DFT results

Q: What does DFT-LDA give for a bilayer of MoSiGeN4 (N-Si-N-Mo-N-Ge-N from the bottom) on MoSi2N4 sliding from AbBcBbA BcCaCcB to AbBcBbA CaAbAaC stacking (bottom-up stacking notation, uppercase anions, strained into a commensurate 1×1 cell) (remark: not checked against measurements)?
A: The peak interlayer shear stress (out of AbBcBbA BcCaCcB stacking) is 437 MPa.

Q: What does optB86b-vdW give for parallel bilayer MoS<sub>2</sub> on the sliding pathway with initial state AbA BcB and final state AbA CaC (at 2 GPa vertical pressure, sites listed from the bottom up, capitals for anions) (remark: not checked against measurements)?
A: The peak interlayer shear stress is 872 MPa.

Q: What does r2SCAN+rVV10 give for a bilayer of ZrSSe (S-Zr-Se from the bottom) on GaSe sliding from AbbA BcA to AbbA CaB stacking (bottom-up stacking notation, uppercase anions, strained into a commensurate 1×1 cell) (remark: not checked against measurements; the shear stress is rough)?
A: The peak interlayer shear stress (out of AbbA BcA stacking) is 338 MPa.

Q: What does DFT-LDA give for monolayer MgCl<sub>2</sub> sliding on monolayer ZrS<sub>2</sub> from the antiparallel AbC AcB to the antiparallel AbC BaC configuration (bottom-up stacking notation, uppercase anions, strained into a commensurate 1×1 cell) (remark: not checked against measurements)?
A: The peak interlayer shear stress (out of AbC AcB stacking) is 321 MPa.

Task: estimate the r2SCAN+rVV10 result for an antiparallel bilayer of CdI2-type ZnBr2 on PtSe2 sliding from AbC AcB to AbC BaC stacking (bottom-up stacking notation, uppercase anions, strained into a commensurate 1×1 cell) (remark: not checked against measurements; the shear stress is rough).
Answer: peak interlayer shear stress (out of AbC BaC stacking) 275 MPa

Task: estimate the optB86b-vdW result for an antiparallel-stacked SnS<sub>2</sub> bilayer (interlayer sliding, AbC AcB → AbC BaC) (under +4% biaxial strain, stacking listed bottom to top, anions in uppercase) (remark: not checked against measurements).
Answer: peak interlayer shear stress 467 MPa